{"formula": "Zr-Cu-Be compound Zr3CuBe5", "sg": "P-62m", "xc": "r²SCAN", "calculated E_gap [eV]": 0.00}
{"formula": "cesium gallium fluoride (CsGaF3)", "sg": "Fm-3m", "xc": "r²SCAN+rVV10", "calculated E_gap [eV]": 4.67}
{"formula": "zinc gallium nitride (Zn3GaN3)", "sg": "R3m", "xc": "r²SCAN", "calculated E_gap [eV]": 0.00}
{"formula": "Zr5In4", "sg": "I4/mmm", "case": "no spin", "xc": "r²SCAN", "calculated E_gap [eV]": 0.00}
{"formula": "silver copper niobium telluride (AgCu2NbTe4)", "sg": "P-42m", "xc": "HSE06 with spin-orbit coupling", "calculated E_gap [eV]": 1.38}
{"formula": "fcc La", "case": "NM calculation", "xc": "r²SCAN", "calculated E_gap [eV]": 0.00, "experiment": "La (fcc, Fm-3m): band gap 0 eV (a metal, no gap)"}
{"formula": "strontium platinum selenide (Sr3PtSe2)", "sg": "Cmcm", "xc": "HSE06", "calculated E_gap [eV]": 0.00}
{"formula": "Sc7HfW11SbO48", "sg": "P1", "xc": "HSE06", "calculated E_gap [eV]": 4.89}
{"formula": "copper gallium aluminum oxide (Cu5Ga2Al3O10)", "sg": "C2/m", "xc": "r²SCAN", "calculated E_gap [eV]": 1.88}
{"formula": "strontium calcium chromium oxide (Sr8Ca7CrO16)", "sg": "P-1", "xc": "r²SCAN0", "calculated E_gap [eV]": 4.60}
{"formula": "silver copper vanadium oxide (Ag5CuV2O8)", "sg": "P1", "xc": "HSE06", "calculated E_gap [eV]": 1.72}
{"formula": "thorium tantalum molybdenum oxide (ThTaMoO6)", "sg": "P2_1/c", "xc": "r²SCAN+U+rVV10", "calculated E_gap [eV]": 2.85}
{"formula": "barium copper niobium oxide (Ba7CuNb16O48)", "sg": "Pm", "xc": "r²SCANh", "calculated E_gap [eV]": 2.61}
{"formula": "ScPaHf23Si7O64", "sg": "P1", "xc": "HSE06", "calculated E_gap [eV]": 5.46}
{"formula": "CdTi4(AsO4)6", "sg": "P21/c", "xc": "HSE06", "calculated E_gap [eV]": 4.19}
{"formula": "AlAsS3", "sg": "C2/m", "xc": "HSE06", "calculated E_gap [eV]": 1.99}
{"formula": "Ni-Rh compound NiRh3", "sg": "I4/mmm", "xc": "r²SCAN", "calculated E_gap [eV]": 0.00}
{"formula": "YbGe2As2", "sg": "R-3m", "xc": "r²SCAN+D4", "calculated E_gap [eV]": 0.00}
{"formula": "AgIn3As2Te2", "sg": "P-4m2", "xc": "HSE06", "calculated E_gap [eV]": 0.42}
{"formula": "Li2Sn3O7", "sg": "P-1", "xc": "HSE06", "calculated E_gap [eV]": 3.97}
{"formula": "K2Au2TiTe4", "sg": "P42/mcm", "xc": "HSE06", "calculated E_gap [eV]": 1.12}
{"formula": "cesium manganese selenide (CsMn2Se3)", "sg": "Cmcm", "xc": "HSE06", "calculated E_gap [eV]": 0.00}
{"formula": "GeS", "sg": "P31c", "xc": "HSE06", "calculated E_gap [eV]": 0.70, "experiment": "GeS (orthorhombic, Pnma): band gap 1.65 eV (direct)"}
{"formula": "SrLaMgTaO6", "sg": "P21", "xc": "HSE06", "calculated E_gap [eV]": 5.94}
{"formula": "K2TlIn9Ga6O24", "sg": "C2/m", "xc": "HSE06", "calculated E_gap [eV]": 2.48}
{"formula": "potassium magnesium germanide (K2MgGe)", "sg": "Cmcm", "xc": "HSE06", "calculated E_gap [eV]": 0.21}
{"formula": "InGa2AlO6", "sg": "C2/c", "xc": "DD-RSH-CAM with spin-orbit coupling", "calculated E_gap [eV]": 5.38}
{"formula": "manganese titanium oxide (MnTi2O6)", "sg": "Pnnm", "xc": "HSE06", "calculated E_gap [eV]": 2.63}
{"formula": "strontium titanium tin oxide (Sr15Ti16SnO48)", "sg": "R3", "xc": "HSE06", "calculated E_gap [eV]": 2.89}
{"formula": "Ca3GdPd11AuO16", "sg": "Cm", "xc": "r²SCAN", "calculated E_gap [eV]": 0.00}
{"formula": "radium barium oxide (Ra3Ba13O16)", "sg": "Im-3m", "xc": "HSE06", "calculated E_gap [eV]": 3.17}
{"formula": "magnesium hafnium zirconium oxide (Mg2HfZrO6)", "sg": "R3", "xc": "G0W0 with spin-orbit coupling", "calculated E_gap [eV]": 7.46}